{"compound": "clean CoSi2(111) surface with Si–Co–Si trilayer termination", "system": "Cl atom (in Cl2MoO; bonded to Mo, and to Si of the surface) of reacted MoOCl4 (split into Cl2MoO (on Co and Si), Cl (on Si) and Cl (on Co and Si)), adsorption density 0.91 nm⁻²", "method": "RPBE ΔSCF on r2SCAN+rVV10 geometries", "remark": "not checked against measurements; other products may be lower", "core-level Cl 2p3/2 binding-energy shift (relative to Cl bonded to Mo in gaseous MoOCl4, after adding the adsorbate-free surface's work function) [eV]": -2.18}